Simulation summary

[r²SCAN, against HSE06's band edges] Al2Na2Si3O10 (space group P-1), F dopant on an O site (F_O): dopant donor level below the CBM = 0.57 eV, acceptor level above the VBM = 6.22 eV, energy separation between the deepest defect level and the nearest band edge = 0.57 eV
[r²SCAN, against HSE06's band edges] Rb2Si3B2O10 (space group Cc), F on O's site: dopant donor level below the CBM = 0.86 eV, acceptor level above the VBM = 5.85 eV, energy separation between the deepest defect level and the nearest band edge = 0.86 eV